Calculated properties

## Al₃Ag₂PdY₃ (space group #189)
DFT (r2SCAN) results
volume: 20.9 Å³ per atom